First-principles data

According to r2SCAN, neutral V_Cu in A-site-ordered perovskite CaCu3Mn4O12 (40-atom supercell) (remark: doubtful: the cells may be in different spin or electronic states, so their differences needn't come from the stated change) has a total spin magnetic moment of the cell of 21 Bohr magnetons and a largest single-site spin moment (m_max) of 2.530 Bohr magnetons.

According to PBEsol, Ba3Ag7In2 (space group R-3m) has a lowest zone-center optical phonon frequency (negative if imaginary) of 41.32 cm⁻¹.

At the MACE-MPA-0 (machine-learned potential) level, BaVNiAs2 (space group I-4m2) shows an arithmetic mean of the Voigt and Reuss shear moduli of 34.34 GPa, a Hill Young's modulus E_H of 88.64 GPa, a C11 of 113.9 GPa, a C12 of 40.06 GPa, a C13 of 54.84 GPa and a C33 of 107.8 GPa.

According to PBEsol+D3(BJ), P_N (site 1 of 2) in In3BN4 (space group P6_3mc) (1 out of 16) (remark: doubtful: it includes the strain energy of another functional's geometry) has a ΔE_sub of 1.8 eV.